First-principles data

Ni3Co (space group No. 166), +2.4% biaxial (0001) strain at constant perpendicular cell length by MACE-MPA-0 (machine-learned potential) -> strain energy per atom 18.43 meV atom⁻¹, average in-plane normal stress (+ tensile, − compressive) 10.47 GPa
NiAuHf2 (space group No. 38) by r2SCAN+rVV10 -> E_form -0.46 eV/atom
BeBaGeO4 (space group No. 8) by r2SCAN (remark: doubtful) -> direction-averaged hole mass mh (harmonic mean) 2.160 m_e
TaTlSrBaO6 (space group No. 216) by LDA (remark: doubtful: it includes the strain energy of another functional's geometry) -> formation energy referenced to the Fm-3m phases of Sr2TlTaO6 and Ba2TlTaO6 2.135 meV atom⁻¹